Calculated properties

Crystal, Space group, Method, Result
LiSrGaAl2N4, P-1, r²SCAN, density 4.31 g/cm³; energy above competing phases 4 meV/atom; cohesive energy 4.76 eV/atom
Fe3Pt, P63/mmc, r²SCAN, density 11.36 g/cm³; energy above competing phases 91 meV/atom; cohesive energy 5.03 eV/atom; states at Fermi level 0.72 per eV per atom
Y4TaN5, I4, r2SCAN+rVV10, density 7.42 g/cm³; energy above competing phases 61 meV/atom; cohesive energy 6.82 eV/atom; states at Fermi level 0.22 per eV per atom
V3Re4N6, P-6m2, r²SCAN, density 12.75 g/cm³; energy above competing phases 45 meV/atom; cohesive energy 6.24 eV/atom; states at Fermi level 0.24 per eV per atom